Calculated properties

Crystal, Symmetry, System, experiment, Functional, Result
Ta2C (tantalum carbide), Pbcn, -, "Ta2C (hexagonal): band gap = 0 eV (metallic, no gap)", PBE, theoretical bandgap energy 0.0 eV
ordered Si0.5Ge0.5, Pmm2, +2.4% (001) biaxial strain, -, PBE, maximum distance from Ge to its first-shell neighbors 2.505 angstrom; relative change in the (001) interplanar spacing -1.724 %